1. NiCu₃Ga₄Al₄ (P-43m): DFT-PBEsol atomic volume 15.3 Å³ per atom
2. ScS(20-21) (P6₃/mmc): r2SCAN+rVV10 work function φ 3.68 eV
3. Sc₄CO₃ (R-3m): DFT (r2SCAN) mass per unit volume 4.33 g/cm3, energy relative to the most stable decomposition products 84 meV per atom, cohesive energy (E_coh) 6.67 eV/atom, electronic density of states at the Fermi level N(E_F) 0.24 per eV per atom
4. CoNi₂ (P-3m1): DFT (r2SCAN) mass per unit volume 9.23 g/cm3, energy relative to the most stable decomposition products 19 meV per atom, cohesive energy (E_coh) 4.68 eV/atom, electronic density of states at the Fermi level N(E_F) 0.98 per eV per atom
5. Sc10O6Se9 (P-1), (010) surface: r2SCAN+rVV10 surface energy 0.84 J/m^2
6. Ca₂AgNi₂V₂O₈(AsO₄) (P2₁/c): harmonic phonons (r2SCAN+U, with PBEsol+U's Born charges) lowest q = 0 optical phonon wavenumber at the r2SCAN+U level (negative for an unstable mode) 36 cm⁻¹, r2SCAN+U wavenumber of the highest optical mode at Γ excluding the non-analytical term 899 cm⁻¹, lowest phonon frequency at cell-doubling wave vectors (r2SCAN+U, negative if imaginary) 30 cm⁻¹, imaginary soft-mode frequency from r2SCAN with a Hubbard U correction (most negative value, 0 if none) 0 cm⁻¹, upper limit of the r²SCAN+U phonon spectrum 916 cm⁻¹, average phonon frequency (r2SCAN+U) 366 cm⁻¹
7. Ag₂ZnSiTe₄ (I-4), temperature: 300: Boltzmann equation in r2SCAN+rVV10 average lattice thermal conductivity at 300 K from the Boltzmann transport equation with r2SCAN 1.00 W/(m·K), r2SCAN BTE phonon thermal conductivity κ_ph in the direction of poorest heat conduction at 300 K 0.95 W/(m·K), max-to-min anisotropy ratio of the phonon thermal conductivity at 300 K from r²SCAN BTE calculations 1.09, average frequency-normalised phonon linewidth at 300 K (Boltzmann transport, r2SCAN) 3.87 %, relative coherence contribution to the lattice thermal conductivity at 300 K (BTE, r2SCAN) 9.17 %
8. NiHf₂S₄ (Fd-3m): DFT (r2SCAN) mass per unit volume 6.79 g/cm3, energy relative to the most stable decomposition products 74 meV per atom, electronic density of states at the Fermi level N(E_F) 0.21 per eV per atom
9. La₆(B₃O₉)(BO₃)₃ (Pm): DFT (r2SCAN) magnetization M 0.00 μB per atom
10. BaAgCuSiTe₄ (P3₁): hybrid DFT (HSE06) theoretical E_g 1.72 eV
11. RuO₂ (Pa-3): DFT (r2SCAN) bulk modulus 267 GPa; vs expt.: bulk modulus 399 GPa (cubic Pa-3)
12. MgMn(CN₂)₂ (R-3m): DFT (r2SCAN) mass per unit volume 2.97 g/cm3, energy relative to the most stable decomposition products 7 meV per atom, cohesive energy (E_coh) 5.44 eV/atom